crystal & system & theory & result \\
\hline
aqueous [CeF4(H2O)2]⁻ & distorted octahedral, doublet & B3LYP-D4/C-PCM with no outer waters & d(O–H) of the most positively charged hydrogen 0.970 Å; ZPVE 134.6 kJ mol⁻¹; number of atoms coordinated to Ce 6 \\
the third transition state in the aqueous cleavage of the Si-N bond of Si(CH3)(NH2)2-NHSiH3 (a cluster model of SiCN) by HF & 3 further explicit waters, etchant at 1 mol/L, associative path; at this point: 2 H transfers & B3LYP-D4/C-PCM & Si(central)–N(leaving) bond length 1.739 Å; unsigned wavenumber of the imaginary mode 831 cm-1 \\